DFT results

Pd2PtTe6, (11-20)-cut slab, t_film ≈ 10 Å, surface ∥ parent {10-10}_hex, S replacing the outermost Te by vdW-DF3-opt2 => E_vac − EF 5.7 eV
Al2AuPtLa(1 0 0) in P4/nmm, 8.7 Å slab by DFT (r2SCAN) => E_vac − EF 3.9 eV